{"formula": "TaSn2", "sg": "Fddd", "case": "(100) surface, 5.6 Å film", "xc": "HSE06", "work function [eV]": 4.57}
{"formula": "Ti2ZnGe3", "sg": "Amm2", "case": "(110) surface, 7.7 Å film", "xc": "PBEsol", "work function [eV]": 4.28}
{"formula": "(101)-oriented BaCaPb surface", "sg": "#129", "case": "17.8 Å film", "xc": "rev-vdW-DF2", "work function [eV]": 3.71}
{"formula": "(11-20)-oriented ZrNb3Al2C2 surface", "sg": "#156", "case": "7.8 Å film", "xc": "HSE06", "work function [eV]": 3.24}
{"formula": "(100)-oriented RhNiCu2 surface", "sg": "#119", "case": "3.6 Å film", "xc": "r²SCAN", "remark": "doubtful", "work function [eV]": 4.86}
{"formula": "PuBi", "sg": "Fm-3m", "case": "(110) surface, 6.7 Å film", "xc": "r²SCAN", "remark": "not the ground state; doubtful: the cell isn't fully relaxed", "work function [eV]": 3.58}
{"formula": "(110)-oriented LaPt3Al2 surface", "sg": "#63", "case": "12.7 Å film", "xc": "PBEsol", "work function [eV]": 3.86}
{"formula": "ZrTi5C6", "sg": "C2/m", "case": "(010) surface, 9.3 Å film", "xc": "LDA", "work function [eV]": 4.02}
{"formula": "(10-11)-oriented AlB2-type yttrium diboride surface", "case": "20.5 Å film", "xc": "SG4", "work function [eV]": 3.09}
{"formula": "(100)-oriented SrRu2GeAs surface", "sg": "#107", "case": "8.5 Å film", "xc": "MS-PBEl", "work function [eV]": 3.82}
{"formula": "(100)-oriented Be2SnGeP4 surface", "sg": "#82", "case": "7.9 Å film", "xc": "r²SCAN", "work function [eV]": 5.17}
{"formula": "MgRh5Zn4", "sg": "P4/mmm", "case": "(110) surface, 4.2 Å film", "xc": "r²SCAN", "work function [eV]": 4.59}
{"formula": "Ni7In3", "sg": "C2/m", "case": "(100) surface, 13.0 Å film", "xc": "PBEsol", "work function [eV]": 4.42}
{"formula": "(100)-oriented BaPtGe3 surface", "sg": "#107", "case": "4.6 Å film", "xc": "PBEsol", "work function [eV]": 3.74}
{"formula": "Ti3Cu2O", "sg": "P4132", "case": "(001) surface, 5.0 Å film", "xc": "HSE06", "work function [eV]": 3.82}
{"formula": "(10-10)-oriented ScAu5 surface", "sg": "#189", "case": "8.6 Å film", "xc": "PBEsol", "work function [eV]": 4.81}